Simulation summary

formula & symmetry & functional & volume per atom [Å3/atom] \\
\hline
LaHCl2 & R3m & vdW-DF2 & 24.1 \\